DFT results

Within DFT (PBEsol), the step along [1-10] on the (110) surface of NiAl [Pm-3m] (unreconstructed, one layer high) (remark: the same calculation in r2SCAN+rVV10 missed its lab check) is found to have a step line energy normalised by that of a step running along [001] of 1.14 and an isolated-ledge energy per unit length extrapolated from vicinal surfaces with 5.7–14.3 Å wide terraces of 112.9 meV/Å.
Within r²SCAN ΔSCF on r²SCAN+rVV10 geometries, an O atom (bonded to H and C) of gaseous acetic acid (AcOH) (isolated gas-phase molecule) is found to have an O 1s XPS binding energy on the vacuum scale with single-line experimental calibration of 540.14 eV, an O 1s binding energy shift relative to O bonded to 2 H in gas-phase H2O of 0.24 eV, an initial-state O 1s chemical shift referenced to O bonded to 2 H atoms in the free H2O molecule of 1.29 eV and a core-hole screening part of the O 1s CLS relative to O coordinated to 2 H in an isolated H2O molecule of -1.05 eV.
the HF-assisted hydrolysis of the Si–Cl bond in SiH3-Cl in aqueous solution (3 extra explicit H2O, [etchant] = 1 M, associative pathway) was studied in ωB97M-V/C-PCM//B3LYP-D4 (remark: this method missed its lab check), where its Gibbs energy of activation at 25 °C taken as the largest increase from the reactants or any preceding minimum equals 36.0 kJ mol⁻¹ and its lg(k/s⁻¹) per bond from Eyring theory at 25 °C and c(etchant) = 1 mol/L equals 6.5.
the reactant-side complex (gas-phase protolysis, PtCl2(CO)2 + CH3OH → Pt(CH3O)Cl(CO)2 + HCl) (singlet state) was studied in ωB97M-V//ωB97X-D3(BJ) (remark: not checked against measurements), where its enthalpy at 298 K with respect to the infinitely separated reactants equals -26.0 kJ mol⁻¹.
the gas-phase dissociation InMe(CF3) → InMe + CF3 was studied in B2GP-PLYP-D3(BJ)//ωB97X-D3(BJ) (remark: not checked against measurements), where its bond dissociation energy at 0 K equals 1.10 eV.
Within r²SCAN+rVV10, SiH2Cl2 adsorption complex on hydroxylated wz-ZnO(10-10) (3.0 terminal OH/nm², 3.0 bridging OH/nm², 3.0 H2O/nm²) (coverage 0.75 per nm², reacted: split into SiOH3Cl (with OH from the surface, unbound) and Cl (on Zn), 1 Si-Cl bond opened) (remark: not checked against measurements; other products may be lower) is found to have a reaction energy for chemisorption from the gas, with reaction at the surface (negative = exothermic) of -1.69 eV.
Within r²SCAN ΔSCF on r²SCAN+rVV10 geometries, an O atom (in a molecule with no bond to the surface; bonded to H and C; donating an H bond to O) of intact adsorbed acetylacetone (enol) on low-cristobalite SiO2 (101) facet carrying trimethylsilyloxy groups at 2.4/nm² and OH at 2.4/nm² (coverage 0.61 × 10¹⁴ cm⁻²) (remark: not checked against measurements; one of several forms of this termination; at best metastable, as a reacted form is lower) is found to have a core-level O 1s binding-energy shift (relative to O bonded to H and C in gaseous Hacac) of -0.21 eV, an initial-state part of the O 1s shift (relative to O bonded to H and C in gaseous Hacac) of 0.62 eV and a final-state (screening) part of the O 1s shift (relative to O bonded to H and C in gaseous Hacac) of -0.83 eV.
Within HISS, interstitial O in amorphous In-Ga-O with an In/Ga atomic ratio of 2/1 (at a site where it rests at charge 0 as a peroxide ion, with O bonded to Ga at 1.98 Å, In at 2.30 Å, In at 2.32 Å, and O bonded to Ga at 2.13 Å, In at 2.13 Å) (remark: a learned potential made the glass; not checked against measurements, and a related check on crystals missed; a single hole may be bound too weakly; one site in one model) is found to have an effective electron correlation energy (U) of -1.01 eV.
Within hybrid DFT (HSE06), an O vacancy (charge +1; the missing O was bonded to 3 Ga; nearest metals Ga at 1.6 Å, Ga at 2.0 Å, Ga at 2.1 Å, Zn at 3.1 Å and Ga at 3.1 Å) in amorphous Ga-Zn oxide (Ga:Zn = 5:1) (remark: not checked against measurements; a learned potential made the glass) is found to have an energy with respect to the mean of the two adjacent charge states (positive means this state is never stable) of 1.47 eV.
Cl hopping between interstitial positions in Ni (nickel) [Fm-3m, cubic] (ferromagnetic state, Cl2 pressure of 1 bar, extrapolated from the dilute limit, ignoring compound formation) was studied in PBEsol + harmonic transition-state theory on rescaled RPBE geometries and vibrations (remark: not checked against measurements), where its base-10 logarithm of the permeability in atoms per meter per second at 100 °C equals -50.3, its base-10 logarithm of the permeability in atoms per meter per second at 400 °C equals -20.0 and its base-10 logarithm of the permeability in atoms per meter per second at 800 °C equals -5.9.
Within LAK on r²SCAN geometries, an O atom (bonded to 2 In and 2 Ga; 3.81 Å from the defect) at an O vacancy holding one H (charge +1; as H on metal; the missing O was bonded to 1 In and 2 Ga; nearest metals Ga at 1.7 Å, Ga at 1.9 Å, In at 2.2 Å, Ga at 3.4 Å and In at 3.4 Å) in amorphous In-Ga-Zn oxide (In:Ga:Zn = 1:4:1) (remark: such values missed their lab check; a learned potential made the glass) is found to have a ¹⁷O NMR quadrupolar coupling parameter C_Q of 2.14 MHz.
a C vacancy near the interface of SiO2 on 4H-SiC(11-20) (0.8 Å into the 4H-SiC from interface 2, at a site bonded to 1 O + 3 Si) was studied in TASK (remark: one site in one model; the defect moves or rebonds away from this site; includes a wider rearrangement of the stack; a charge may be bound only by the small cell; an unsure charge correction; the same calculation in HSE06 missed its lab check), where its thermodynamic transition level ε(0/-3) relative to the 4H-SiC valence band maximum equals 2.37 eV.
Within HSE06 (relaxed in HSE06), H at an interstitial site in amorphous In-Ga-Zn oxide (In:Ga:Zn = 2:1:2 at. ratio) (remark: a learned potential made the glass; not checked against measurements; only 4 of 28 sites gave a value; in r2SCAN it would probably ionise first at some sites; a larger cell would probably lower r2SCAN's barrier at most sites) is found to have a SD over sites of the lowest one-hop barrier from H on a metal to a hydroxyl, charge state -1 of 0.22 eV.
Within harmonic transition-state theory on rev-vdW-DF2, the surface reaction CH2OH* → CHOH* + H* on the Si-terminated PtSi(011) surface (axes b < a < c) (remark: this method missed its lab check on barriers; the barrier may be too low, as DFT didn't follow the whole path) is found to have a base-10 logarithm of the forward reaction rate constant in s⁻¹ at 200 °C of 0.5, a base-10 logarithm of the forward reaction rate constant in s⁻¹ at 300 °C of 2.6, a base-10 logarithm of the forward reaction rate constant in s⁻¹ at 400 °C of 4.1 and a log10(k_rev/s⁻¹) at 300 °C, per site at unit coverages of 5.3.
Y on Ga's site in beta-Ga2O3 [C2/m] (octahedral Ga site, neutral) was studied in DFT (r2SCAN), where its Y self-force constant along the softest principal axis equals 14.3 eV/Å², its on-site force constant of Y along the intermediate principal axis equals 20.3 eV/Å² and its maximum principal value of the onsite force-constant tensor Φii of the yttrium atom equals 23.8 eV/Å².
An O atom (neighbours Zn at 1.94 Å (which has 4 O), Zn at 1.95 Å (4 O), Zn at 2.04 Å (4 O), In at 2.23 Å (3 O); 3.5 Å from the defect) at an O vacancy holding one H (charge -1; as H on metal; the missing O was bonded to 1 In, 1 Ga and 1 Zn; nearest metals In at 1.7 Å, Zn at 1.8 Å, Ga at 2.3 Å, In at 3.7 Å and In at 4.2 Å) in low-density a-InGaZnO4 (ρ = 4.75 g/cm³) was studied in HSE06 on r²SCAN geometries (remark: such values missed their lab check; a learned potential made the glass; metals trap two of the electrons, and in HSE06 such forms are almost never as stable as charge +1), where its ¹⁷O NMR quadrupolar coupling parameter C_Q equals -2.18 MHz and its EFG tensor asymmetry equals 0.16.
the Si-Ge bond-breaking step in wet etching of SiGe (modeled by the SiH2(OH)-Ge(GeH3)3 cluster) by liquid water (direct reaction in pure water with 3 more waters included explicitly, no intermediate adduct) was studied in PBE0-D3(BJ)/SMD//B3LYP-D4 (remark: this method missed its lab check), where its ΔG of the reactant complex vs. separated reactants (25 °C) equals 11.7 kJ mol⁻¹, its first-step Gibbs energy barrier relative to the infinitely separated reactants (Si–O bond making, Si–Ge bond breaking and H transfer, 25 °C) equals 65.9 kJ mol⁻¹, its free energy at 25 °C of the bond-cleaved intermediate with a new group on the centre, relative to the isolated reactants equals 42.3 kJ mol⁻¹, its ΔG‡(TS2, H transfer) measured from the separated reactants at 25 °C equals 45.0 kJ mol⁻¹ and its Gibbs energy ΔG of the post-reactive complex relative to the reactants at infinite separation (25 °C) equals -48.1 kJ mol⁻¹.
the gas-phase dissociative ionization e⁻ + HfCl2(OMe)2 → HfCl2(OMe)⁺ + OCH3 + 2 e⁻ was studied in r²SCAN-D4//ωB97X-D3(BJ) (remark: not checked against measurements), where its thermodynamic threshold energy at 0 K equals 12.18 eV.
Within r²SCAN+rVV10 on r²SCAN geometries, an Ga atom dissolved interstitially in amorphous SiO2 (charge q = +1, average of all cells) (remark: the same calculation in r2SCAN missed its lab check; a learned potential made the glass) is found to have a migration energy barrier to a distance of 10 Å, referenced to the lowest site of 0.60 eV.
SiHCl3 on clean CoSi2(111) with a Si-Co-Si trilayer termination (molecular adsorbate, areal density 0.91 nm⁻²) was studied in r²SCAN+rVV10 (remark: not checked against measurements; at best metastable, as a reacted form is lower in r2SCAN+rVV10), where its electronic adsorption energy ΔE_ads, exothermic negative equals -0.40 eV.
SiH3SiH dissociation into SiH3 and SiH on the Si-terminated (011) surface of IrSi (lattice axes b < a < c) was studied in harmonic transition-state theory on rev-vdW-DF2 (remark: this method missed its lab check on barriers), where its base-10 logarithm of the forward reaction rate constant in s⁻¹ at 200 °C equals 6.0, its base-10 logarithm of the forward reaction rate constant in s⁻¹ at 300 °C equals 7.1, its base-10 logarithm of the forward reaction rate constant in s⁻¹ at 400 °C equals 7.9 and its log10(k_rev/s⁻¹) at 300 °C, per site at unit coverages equals 0.1.
Within B2GP-PLYP-D3(BJ)//ωB97X-D3(BJ), the gas-phase dissociative electron attachment e⁻ + InCl2(NiPr2) → InCl(NiPr2) + Cl⁻ (remark: not checked against measurements) is found to have a thermodynamic threshold energy at 0 K of 0.22 eV.
A N(i) center in GaN (gallium(III) nitride) (defect charge +1, Cs point symmetry) was studied in DFT (r2SCAN), where its nitrogen–nitrogen bond distance in the defect centre equals 1.265 Å and its total spin moment m_spin equals 2 μ_B.
polar orthorhombic Hf0.5Zr0.5O2 (space group 29) with cation-site Ba at 6.25% and compensating O vacancies on 3.12% of the O sublattice (no applied stress, one quasirandom Hf15Zr15Ba2O62 supercell, single-domain homogeneous reversal, Pbcm-mediated, O crossing from one side of the cation planes to the other) was studied in DFT (LDA) (remark: the same calculation in r2SCAN+rVV10 missed its lab check; real films switch at far lower fields), where its ideal coercive field from the steepest point of the switching energy profile, forward equals 16.9 MV/cm and its intrinsic switching field from the maximum slope of the energy path, backward equals 17.9 MV/cm.